Relaxed structures from a DFT study of interstitial O near the interface of amorphous HfO2 on amorphous InGaZn4O7

They can include metastable forms and reference structures, such as a clean host or a free molecule. Learned potentials proposed many of the starting structures, and made any amorphous part.

A periodic cell (Ga22Hf80In22O315Zn88, charge -2), relaxed in HSE06:
527
Lattice="11 11 0 -11 11 0 0 0 26.5684" pbc="T T T"
O -6.581 8.594 0.114
O 4.459 8.608 0.101
O -1.338 20.52 0.327
O -0.038 7.124 0.55
O -0.068 18.135 0.541
O 2.991 6.501 0.616
O 2.933 17.491 0.659
In 1.49 2.563 0.84
In 1.436 13.533 0.841
O -4.236 8.968 0.943
O 6.851 9.026 0.942
O -1.293 9.498 0.893
Zn 0.148 10.791 1.032
Zn -3.661 7.104 1.119
Zn -3.612 18.148 1.073
Zn 0.088 21.812 1.125
O -4.854 5.562 1.293
O -9.103 10.002 1.29
O -4.792 16.587 1.301
Zn -8.134 8.384 1.426
Zn 2.9 8.406 1.351
O 1.875 9.981 1.42
Zn -5.135 12.81 1.446
Zn 5.963 12.781 1.403
O 1.364 4.54 1.467
O -5.836 10.989 1.503
O 5.145 10.985 1.491
O 1.268 15.49 1.462
In -3.029 10.513 1.586
In 8.148 10.54 1.577
O -0.117 1.788 1.927
Zn 4.436 6.029 1.932
O -0.161 12.582 2.008
Zn 4.41 17.046 1.97
Zn -0.893 19.232 2.016
Zn -7.699 11.08 2.134
Zn 3.321 11.083 2.147
Zn -0.823 7.918 2.195
O 7.81 12.498 2.238
O -3.207 12.453 2.271
Zn -5.497 9.156 2.525
Zn 5.607 9.226 2.492
O -8.372 12.883 2.471
O 2.592 12.866 2.453
O -2.157 4.211 2.614
O 5.376 14.212 2.56
O -5.649 14.295 2.553
Ga -1.705 2.454 2.678
Zn -4.13 4.372 2.686
O 9.942 10.189 2.694
O -2.109 15.133 2.679
Zn -4.09 15.384 2.691
O -2.571 7.266 2.792
O 4.282 7.872 2.788
Ga -1.716 13.368 2.757
O -2.467 18.326 2.77
O -6.805 7.811 2.882
Zn 1.489 5.211 3.234
Zn 1.475 16.184 3.205
O 3.472 5.501 3.623
O -3.957 9.968 3.58
O 3.46 16.399 3.577
Zn 0.935 1.889 3.703
O 0.104 6.512 3.678
O 7.025 9.951 3.677
Zn 0.967 12.839 3.707
In -7.282 14.227 3.739
In 3.717 14.208 3.704
O 0.138 17.46 3.791
O -0.722 9.169 3.936
O -7.028 10.539 3.98
O 3.959 10.604 4.015
In -1.986 5.697 4.123
In -1.93 16.723 4.106
O -1.038 2.01 4.398
O 1.735 3.571 4.435
Zn 8.23 8.611 4.405
Zn -2.802 8.66 4.411
Zn -5.254 11.2 4.42
Zn 5.764 11.233 4.439
O 1.711 14.506 4.42
Ga 3.719 7.185 4.456
Zn 9.93 10.964 4.477
O -1.065 12.869 4.49
O -3.96 4.919 4.596
O 2.205 8.347 4.628
O -3.918 15.877 4.598
Ga 3.578 18.006 4.639
O 2.156 19.335 4.614
Zn -0.881 10.936 4.728
Ga 0.408 7.939 4.803
O -9.664 11.365 5.044
O -5.986 13.083 5.024
O 4.983 13.101 5.049
Ga 0.453 18.772 5.041
O -0.87 20.033 5.04
Ga -8.301 10.029 5.15
O 1.257 11.313 5.108
Ga 2.725 10.055 5.189
Zn -4.642 14.377 5.492
Zn 6.306 14.426 5.492
O -2.741 7.196 5.671
O -5.97 7.43 5.696
O 5.03 7.441 5.689
O -2.795 18.117 5.7
Zn 0.96 4.609 5.944
O -1.02 4.928 5.867
Zn 1.026 15.679 5.875
O -0.988 15.927 5.867
Zn -1.482 2.99 6.056
Zn -4.508 6.189 6.068
O -2.12 10.439 6.124
Zn -1.461 14.047 6.088
O 2.458 17.008 6.142
Zn -4.524 17.147 6.055
O 9.067 11.054 6.242
O -5.026 10.849 6.405
O 5.998 10.917 6.436
O 2.187 5.987 6.482
Ga 1.191 1.275 6.638
O 0.025 7.938 6.59
Ga 1.166 12.356 6.658
O -3.255 13.423 6.735
Zn 5.337 9.035 6.766
Zn -6.342 12.328 6.772
Zn 4.627 12.356 6.788
O 7.675 13.587 6.808
O 0.382 2.878 6.943
Zn -5.743 8.976 6.854
O -7.775 9.538 6.901
O 3.335 9.614 6.891
Ga -3.353 11.513 6.949
O 0.435 13.992 6.933
O 5.364 15.55 6.906
O -5.656 15.55 6.89
O 0.276 18.596 6.874
Ga 7.608 11.693 7.018
Zn -0.923 20.559 7.023
In -1.568 6.543 7.317
In -1.563 17.511 7.337
Zn -0.865 9.568 7.374
O -8.13 12.197 7.432
O 2.817 12.186 7.447
Zn 3.655 5.263 7.494
Zn 3.698 16.286 7.456
Zn 1.831 7.511 7.69
O 0.126 11.272 7.73
Zn 2.064 18.631 7.685
O -10.543 11.01 7.788
O -3.388 5.583 8.024
O -3.384 16.515 8.062
O -4.752 8.372 8.447
O 6.289 8.366 8.372
In -4.429 14.679 8.435
In 6.579 14.713 8.439
Ga -8.41 10.478 8.493
Ga 2.642 10.459 8.476
O -5.735 13.045 8.508
O 5.2 13.088 8.524
O -1.715 19.483 8.555
Zn 0.619 3.856 8.705
O -0.32 5.571 8.726
Zn 0.603 14.889 8.725
O -1.635 8.399 8.77
O -3.304 11.265 8.756
O 7.614 11.346 8.807
O -0.431 16.509 8.813
O 3.559 17.844 8.764
O 2.579 4.129 8.943
O 3.465 6.884 8.909
O 1.457 9.063 8.859
O 2.562 15.172 8.94
O 1.695 19.969 9.15
Zn -7.679 13.347 9.209
Zn 3.28 13.377 9.22
Ga 0.27 0.878 9.438
Zn 4.585 8.36 9.473
Ga 0.242 11.919 9.455
In -4.298 6.53 9.62
O -6.805 10.292 9.619
O 4.165 10.262 9.622
Zn -5.251 11.528 9.6
Zn 5.677 11.597 9.644
Zn -6.485 8.356 9.7
In -4.283 17.464 9.651
O -0.346 2.536 9.778
In -3.314 9.357 9.837
In 7.622 9.396 9.756
O -0.331 13.581 9.834
O -8.942 11.818 9.874
O 2.032 11.762 9.858
In -0.195 19.864 9.999
O -5.66 15.896 10.052
O 5.35 15.952 10.089
In -0.091 8.942 10.301
O 10.125 10.812 10.329
O -0.888 10.887 10.406
Zn -2.725 12.37 10.429
O -3.623 14.13 10.423
O 7.335 14.152 10.431
In 3.309 16.558 10.437
In 3.294 5.488 10.47
Ga -0.736 5.931 10.453
Zn 8.199 12.372 10.476
Ga -0.769 16.898 10.533
O -2.575 6.133 10.872
O 6.004 7.981 10.865
O -2.611 17.094 10.94
O -4.798 8.061 10.956
O 0.52 7.124 11.061
O -4.066 11.022 11.105
O 6.83 11.001 11.11
O -6.917 13.126 11.054
O 4.041 13.121 11.057
O 0.378 18.205 11.085
O 8.849 8.855 11.396
Zn -5.42 14.353 11.37
Zn 5.543 14.38 11.371
O -2.03 8.877 11.509
In -7.646 11.036 11.537
In 3.32 10.982 11.549
Zn -2.587 4.297 11.629
O -7.306 7.358 11.572
Zn -0.242 2.618 11.734
O -0.584 4.551 11.688
Zn -2.58 15.247 11.67
Zn -0.246 13.618 11.787
O -0.545 15.552 11.776
O 1.591 9.805 11.955
Zn 1.95 19.108 12.033
O 2.286 4.614 12.096
O 3.694 6.88 12.13
O -9.36 9.988 12.079
Zn 2.04 7.949 12.174
Zn 9.5 10.555 12.17
O 2.417 15.721 12.16
Zn -1.585 10.631 12.259
O -1.917 12.611 12.327
O 9.091 12.559 12.273
Zn -8.251 13.693 12.416
Zn 2.741 13.706 12.408
Zn -2.758 7.404 12.522
Zn -2.704 18.41 12.546
Ga 5.151 7.936 12.582
Ga -5.866 8.023 12.597
O 4.684 9.716 12.605
O -6.247 9.836 12.646
O 1.003 1.926 12.994
Zn -4.578 10.825 12.955
Zn 6.355 10.768 12.952
O 1.033 12.85 12.976
Zn 0.565 5.434 13.05
Zn 0.608 16.488 13.095
O -5.842 15.029 13.179
O 5.146 14.99 13.21
O -4.511 7.005 13.417
O 6.538 7.039 13.435
O 3.751 11.928 13.462
O -7.286 12.024 13.474
O -2.811 4.084 13.552
Zn 3.493 5.151 13.619
O -2.804 15.114 13.594
Zn 1.048 10.849 13.701
Zn -9.948 10.92 13.729
O 1.468 18.182 13.695
O 1.365 7.122 13.785
O -4.436 12.639 13.816
O 6.552 12.602 13.807
Ga 8.283 13.252 13.835
Zn 3.495 15.973 13.811
O -1.504 6.672 13.883
O -0.799 9.981 13.9
Ga -2.711 13.288 13.903
O -1.441 17.683 13.881
O -0.811 20.966 13.854
Zn -4.495 5.076 13.971
Zn -4.503 16.1 13.993
Zn -0.286 8.109 14.327
O -3.812 9.574 14.273
O 7.154 9.589 14.296
Zn -0.22 19.134 14.283
O 2.965 3.26 14.435
O 2.932 14.14 14.427
O -0.065 4.303 14.644
O -6.507 8.146 14.628
Zn 4.077 10.245 14.619
Zn -6.938 10.319 14.583
Hf 4.818 13.201 14.698
Hf -6.184 13.275 14.68
O -0.046 15.302 14.65
O 4.509 8.203 14.759
O 2.186 9.724 14.905
Hf 1.146 2.733 14.987
O -8.784 9.76 14.96
Hf 1.092 13.671 15.002
O 9.298 12.523 15.176
O -1.65 12.561 15.213
Hf -1.727 5.266 15.345
Hf 2.558 7.718 15.428
Hf -2.259 10.316 15.389
Hf 8.745 10.328 15.36
Hf -1.712 16.277 15.35
Hf 2.575 18.726 15.403
O 3.109 5.777 15.452
Hf -4.497 7.835 15.509
Hf 6.506 7.853 15.537
O 3.052 16.75 15.509
O -3.74 5.885 15.611
O 0.968 11.832 15.593
O -10.025 11.888 15.588
O -3.722 16.909 15.624
O -6.228 11.719 16.016
O 4.779 11.673 16.038
O -5.876 14.799 16.049
O -2.542 8.344 16.122
O 5.067 14.76 16.05
O 0.637 18.91 16.106
O -2.526 19.357 16.111
O -2.806 3.762 16.233
O 0.627 7.96 16.16
O -2.788 14.778 16.254
O -3.465 11.485 16.52
O 7.549 11.45 16.559
O -0.726 20.997 16.581
O -0.771 9.996 16.65
O 1.831 3.336 16.825
O 1.807 14.288 16.811
O -5.17 9.119 16.941
Hf -9.678 10.298 16.862
Hf 1.297 10.266 16.876
O -5.602 6.582 17.009
O 5.392 6.567 17.027
O 5.879 9.099 17.025
Hf 3.398 4.635 17.12
O -1.181 6.026 17.128
O -1.177 17.033 17.14
O -8.107 8.733 17.204
O 2.884 8.761 17.204
Hf -2.264 13.076 17.246
Hf 8.738 13.067 17.217
Hf 3.366 15.597 17.18
Hf -4.402 4.701 17.375
Hf -4.394 15.725 17.388
Hf -0.895 19.045 17.436
Hf -0.911 8.028 17.479
Hf -5.151 11.076 17.644
Hf 5.863 11.064 17.685
O -0.746 3.503 18.047
O -9.039 11.72 18.055
O 1.936 11.689 18.078
O -0.746 14.509 18.07
Hf -6.521 7.914 18.191
Hf 4.471 7.922 18.189
O -0.839 1.025 18.285
O 2.98 6.218 18.317
O -0.836 12.034 18.299
O 7.249 13.842 18.327
O -3.755 13.874 18.339
O 3.01 17.21 18.346
Hf 0.915 2.308 18.518
Hf 0.906 13.295 18.524
O 4.899 15.245 18.511
O -6.11 15.26 18.506
O 0.328 20.395 18.616
O -3.316 5.774 18.736
O 0.312 9.391 18.658
O -3.309 16.822 18.761
O -2.264 8.657 18.918
O -2.237 19.654 18.897
O -6.225 9.866 18.954
O 4.73 9.873 18.97
O -3.483 11.304 18.976
O 7.507 11.275 19.02
O 2.329 3.787 19.223
Hf -1.446 5.075 19.188
O -5.912 12.477 19.195
O 5.096 12.473 19.216
O 2.343 14.793 19.188
Hf -1.43 16.105 19.198
O 0.31 6.859 19.332
O 0.344 17.86 19.328
Hf -1.633 10.594 19.567
Hf 9.377 10.591 19.553
O -5.342 7.42 19.835
O 5.637 7.418 19.82
Hf 1.855 5.665 20.081
Hf -6.81 14.214 20.091
Hf 4.202 14.216 20.108
Hf 1.871 16.672 20.097
Hf -3.328 7.683 20.316
Hf -3.784 12.979 20.315
Hf 7.225 12.964 20.334
Hf -3.328 18.668 20.274
Hf 1.101 19.757 20.332
O -2.322 3.596 20.368
Hf 1.07 8.75 20.375
O -2.338 14.633 20.375
O 0.661 1.974 20.514
O -8.586 10.312 20.498
Hf -6.628 10.952 20.541
O 0.642 12.995 20.525
O 2.764 7.562 20.603
O 2.397 10.292 20.57
Hf 4.355 10.958 20.56
O 2.796 18.571 20.596
O -0.038 4.66 20.713
O -0.031 15.666 20.721
O -2.006 12.116 20.83
O -2.008 6.378 20.922
O 9.005 12.09 20.854
O -1.983 17.409 20.921
O -0.088 21.328 21.031
O -0.117 10.33 21.055
O -5.096 14.4 21.1
O 5.915 14.399 21.106
O 3.575 4.985 21.183
O 8.36 9.494 21.245
O -7.639 12.64 21.204
O 3.332 12.65 21.182
O 3.588 15.977 21.18
O -2.632 9.505 21.28
O -4.821 11.504 21.407
O 6.161 11.5 21.43
Hf -0.949 2.706 21.566
Hf -0.985 13.728 21.572
Hf -6.298 7.383 21.672
Hf 4.697 7.375 21.654
Hf 1.581 11.693 21.841
O -6.264 9.436 21.881
O 4.703 9.437 21.898
Hf -9.379 11.669 21.858
O -0.008 19.007 22.016
O -0.037 7.973 22.063
O 6.702 7.984 22.131
O -4.275 7.985 22.168
O 1.411 5.939 22.303
O 1.433 16.966 22.291
Hf -0.767 5.874 22.457
Hf -0.734 16.89 22.461
O -5.233 5.875 22.615
O 5.751 5.873 22.614
O -3.133 13.523 22.647
O 7.849 13.514 22.65
Hf -4.393 10.045 22.721
Hf 6.575 10.031 22.736
Hf -1.152 20.84 22.769
O -0.133 1.141 22.923
Hf -1.095 9.847 22.858
O -0.147 12.162 22.936
O 1.755 3.268 22.978
O -9.125 9.743 22.966
O 1.614 9.718 23.015
O 1.77 14.288 22.995
Hf -4.436 15.058 22.959
Hf 6.56 15.062 22.972
Hf 2.975 4.685 23.139
O -0.689 3.934 23.174
O -0.679 14.94 23.185
Hf 2.986 15.719 23.15
O 3.569 7.276 23.339
O -2.705 5.49 23.436
O -2.725 16.46 23.398
O 3.563 18.223 23.354
Hf 1.535 18.783 23.446
Hf 1.539 7.7 23.469
O -2.693 10.884 23.543
O 8.287 10.859 23.56
O -6.363 14.482 23.621
O 4.641 14.484 23.625
O -2.181 19.235 23.704
O -2.148 8.267 23.789
O -8.66 12.017 23.821
O 2.358 11.989 23.775
Hf -3.878 7.073 24.096
Hf -3.888 18.05 24.056
O -5.239 11.596 24.204
O 5.755 11.567 24.218
O -0.002 17.654 24.415
Hf 0.577 2.426 24.493
O -0.033 6.721 24.479
O -4.913 8.895 24.494
O 6.066 8.867 24.498
Hf 0.568 13.471 24.482
O -0.054 20.475 24.479
Hf -3.227 12.494 24.652
Hf 7.773 12.495 24.65
O 2.47 5.694 24.844
O -0.21 9.664 24.754
Hf -6.915 12.885 24.844
Zn -1.822 4.118 24.884
Hf 4.068 12.887 24.852
O -3.797 14.564 24.949
Zn -1.839 15.134 24.879
O 2.501 16.616 24.907
Hf -9.12 10.419 25.046
Hf 1.857 10.436 25.012
O 7.21 14.571 24.955
O -1.436 2.097 25.073
O -1.441 13.101 25.086
O -5.389 6.106 25.221
O 5.596 6.084 25.214
O 2.175 8.414 25.274
O 2.186 19.379 25.277
Hf 3.944 7.173 25.437
Hf -7.096 7.133 25.473
Hf -1.156 19.064 25.546
O 2.436 2.898 25.609
O 2.417 13.861 25.612
O 0.034 4.099 25.73
Hf -1.146 8.099 25.654
O -7.283 11.021 25.726
O 3.694 11.012 25.724
O 0.011 15.093 25.738
O -2.811 7.015 25.916
O -2.817 17.944 25.854
O 0.804 0.855 26.011
O 0.815 11.88 26.039
Hf -5.416 10.162 26.069
Hf 5.608 10.196 26.074
Zn 5.921 15.398 26.249
O -3.678 11.346 26.29
O 7.296 11.425 26.322
O 5.142 13.593 26.347
Zn -5.057 15.406 26.253
Hf 1.114 5.657 26.395
O -5.849 13.6 26.354
Hf 1.083 16.668 26.404
